Simulation summary

With r²SCAN, we obtain for PbSrGeSe₄ (Ama2) a hole effective mass (harmonic mean over directions) of 0.949 mₑ and an alloy formation enthalpy from the Ama2 parent compounds Sr₂GeSe₄ and Pb₂GeSe₄ of -13.48 meV per atom. With PBEsol, we obtain for a (001) slab of CuSbS₂ (C2/c) (d_slab = 8.0 Å) a mean nearest-neighbour distance of 2.312 angstrom, a film thickness (nucleus to nucleus) of 5.331 angstrom and a shortest nearest-neighbor distance of 2.219 angstrom. With PBEsol, we obtain for the (110) surface of MgTiAuAg (F-43m) (9.1 Å film) a theoretical electronic band gap of 0.0 eV. With PET-OMat-S (machine-learned potential), we obtain for Cu₂Pd₈Fe (C2/m) a formation enthalpy of -0.1 eV/atom.